Calculated properties

Formula; Space group; System; Method; Remark; Result
the reaction SiH3N(CH3)2* → N(CH3)2* + SiH3* on Ni-terminated δ-Ni2Si(100) (axes b < a < c) precovered with 2.9 CH2CHCH2 per nm²; -; 1.05 nm² cell; harmonic transition-state theory on RPBE//rev-vdW-DF2; "the barrier may be too high, as the path starts above the reactants' lowest state; the layer rearranges into a higher form than its reference, and a lower one may exist; may be too fast, as any rise to the separated fragments isn't counted"; log10 of the reactive sticking probability at 300 °C, assuming no blocking by the layer -21.4
a-In-Zn-O (cation ratio In:Zn = 2:1); -; O atom (bonded to 2 In and 1 Zn at 1.98 to 2.24 Å), quenched, defect-free, sample ID 3; HSE06 on r²SCAN geometries; "such values missed their lab check; a learned potential made the glass"; ¹⁷O quadrupolar coupling constant C_Q 3.15 MHz
layer of atomically adsorbed N on the Ti5Si3(0001) face terminated by both Si and Ti; -; nitrogen coverage 10.4 nm⁻²; RPBE on rescaled rev-vdW-DF2 geometries; "the same calculation in rev-vdW-DF2 missed its lab check on pure metals; metastable, as a structure with one of the layer's atoms under the surface lies lower"; reaction energy per N atom for NH3(g) → N* + 3/2 H2(g), negative if exothermic 0.09 eV
α-quartz SiO2(0001) with 9.7 F per nm², after replacing 4.2 O per nm² by 2 F each; -; reaction O(surface) + 2 HF(g) → 2 F(surface) + H2O(g), 1.44 nm² cell; r²SCAN+rVV10; not checked against measurements; "mean reaction energy between zero coverage and this coverage -0.85 eV; mean ΔE_rxn from 2.8 nm⁻² up to this coverage -0.90 eV"
diffusion of the pair of substitutional C and a vacancy on Si sites along the (112)[1-10] symmetric tilt grain boundary in C11b WSi2; -; -; DFT-r2SCAN; not checked against measurements; "[1-10] migration barrier 3.75 eV; [11-1] migration barrier 2.66 eV; lowest activation energy for migration along the boundary minus that in the bulk 0.93 eV; migration barrier in the easiest direction minus the bulk's, plus the segregation energy -2.53 eV"
perfect crystal of hcp Ru; -; minimal cell that admits no slip, under tension along the (11-21) plane normal at 0 K, no transverse strain or shear, positive stress means tension; DFT-PBEsol; -; σn at ε = 30% 44.9 GPa
cubic O3Sc2; -; Zr_Sc–Zr_Sc, charge 0, on the Sc site with 6 O at 2.08 to 2.16 Å, atom: Sc with 6 O at 2.08 to 2.32 Å, 3.4 Å from the defect; HSE06 ΔSCF on r²SCAN geometries; "such values missed their lab check, which had only other elements; less sure, as charge may have moved towards the hole"; "Sc 2p BE shift referenced to the same crystallographic site in the pristine host -1.78 eV; Sc 2p XPS chemical shift vs. the mean of all scandium sites in the defect-free crystal -1.81 eV"
4H-CSi; No. 186; P_C–P_Si, 4H polytype, charge +1, spin 1/2, on the hexagonal site of C and the quasi-cubic site of Si, about Cs symmetry, nucleus: Si with 4 C at 1.88 to 1.89 Å, 2.77 Å from the atom with the most spin, mean of 2 alike; DFT-HSE06; this charge is never the stable one; "spin-up minus spin-down electron count in the atom's Voronoi cell 0.045 electrons; l = 0 projected spin population in the atom's PAW sphere 0.002 electrons; integrated p spin density inside the atomic PAW sphere 0.002 electrons; d-orbital spin population in the atom's PAW sphere 0.009 electrons"